DFT results

formula & space group & case & theory & remark & average phonon-defect scattering rate at 1.5 THz due to force-constant changes only [ns⁻¹] & average phonon-defect scattering rate at 2 THz due to force-constant changes only [ns⁻¹] \\
\hline
indium gallium zinc oxide & R3m, #160 & La substitutional on In, ordered model, neutral, 1e20 defects/cm³ & r2SCAN + T-matrix and Boltzmann transport & this method missed its lab check; the real, disordered material conducts heat much less well & 2.5 & 13 \\